With r²SCAN+rVV10, we obtain for the reaction [C5H9O2]* + MoCl5 → Cl* + [C5H9O2]MoCl4 at a full inhibitor layer of pivalic acid (bound by tBuCOOH + OH* → C5H9O2* + H2O; 2.8 per nm²), less one molecule per cell, on amorphous SiO2 with 4.1 OH/nm² (1.45 nm² supercell) (remark: an unconfirmed saddle; one patch of a glass that a learned potential made; the slab has a lower form) a q_Bader of the reacting Si atom at the transition state of 3.34 e, a q_Bader of the reacting O atom at the transition state of -1.37 e, a q_Bader of the reacting Mo atom at the transition state of 2.10 e and a q_Bader of the reacting Cl atom at the transition state of -0.49 e. With r²SCAN+rVV10, we obtain for the etch step (*N)2(*NH)Si(SH) + H2O(g) → (*N)2Si(OH)(SH)···*NH2 (H2O adding across the Si-N back bond (to *NH)) on β-Si3N4(0001) with NH2 and NH coverages of 6.0 and 6.0 nm⁻² (1.50 nm² surface cell) (remark: charges from the smooth valence density) a QTAIM charge of the reacting Si atom in the transition state of 3.00 e, a QTAIM charge of the reacting N atom in the transition state of -1.94 e, a QTAIM charge of the reacting O atom in the transition state of -1.43 e and a QTAIM charge of the reacting H atom in the transition state of 0.58 e.